DFT results

formula & case & method & remark & result \\
\hline
free-standing (110) slab of monoclinic (P21/c) Hf$_{0.5}$Zr$_{0.5}$O$_{2}$ with 8 cation layers & Hf and Zr in alternate planes, with 1 × (O replaced by NH) on each face per 38 Å² cell & HSE06 on r2SCAN+rVV10 geometries & not checked against measurements; sensitive to the arrangement of H; the k-mesh can miss a band edge & electron affinity from the bulk band edge for the surface with the higher vacuum level 1.12 eV; χ (bulk CBM, lower-E$_{vac}$ side) 1.08 eV \\
a free-standing (001) film of 3 cation layers cut from polar orthorhombic (Pca21) HfO2 & polar axis c, bare & r2SCAN+rVV10 & not checked against measurements; it may have no barrier to the lower form; only metastable; the k-mesh can miss a band edge & E$_{vac}$ − E$_{CBM}$(bulk) at the positive polar face 1.35 eV; bulk-based EA of the negatively polarized surface 3.97 eV \\
free-standing (010) slab of monoclinic (P21/c) ZrO$_{2}$ with 6 cation layers & with 1 × (3 O replaced by 2 N) on each face per 27 Å² cell & HSE06 on r2SCAN+rVV10 geometries & not checked against measurements; the k-mesh can miss a band edge & χ (bulk CBM, two-surface average) 3.62 eV \\